Simulation summary

Q: What does r2SCAN give for AuGe2O3(BO3) (Pnna)?
A: The formation energy is -1.62 eV/atom.

Task: estimate the r2SCAN result for HfTa2Sn3 (C2/m).
Answer: formation energy -0.18 eV/atom

Q: What does r2SCAN+rVV10 give for triclinic Al2NbVTe6 (P-1, triclinic)?
A: The formation energy is -0.44 eV/atom.

Task: estimate the r2SCAN result for triclinic CuZrO3 (P-1, triclinic).
Answer: formation energy -2.48 eV/atom

Q: What does r2SCAN give for tetragonal Ni8Pt (I4/mmm, tetragonal)?
A: The formation energy is -0.03 eV/atom.

Task: estimate the r2SCAN result for orthorhombic V2Pd3 (Immm, orthorhombic).
Answer: formation energy -0.28 eV/atom

Q: What does r2SCAN+rVV10 give for orthorhombic Au2S (Cmce, orthorhombic) (no spin)?
A: The formation energy is -0.04 eV/atom.

Q: What does r2SCAN+rVV10 give for GeSbAsSe5 (P-1)?
A: The formation energy is -0.24 eV/atom.

Q: What does r2SCAN+U give for LiCoMnO4 (Imma)?
A: The formation energy is -1.82 eV/atom.

Task: estimate the PBEsol result for Ir2Au3 (P4/nmm).
Answer: formation energy 0.03 eV/atom

Q: What does r2SCAN give for Lu2MoO5 (P4/m)?
A: The formation energy is -3.19 eV/atom.

Q: What does r2SCAN+rVV10 give for monoclinic Rh2Si2Se (P21/c, monoclinic)?
A: The formation energy is -0.52 eV/atom.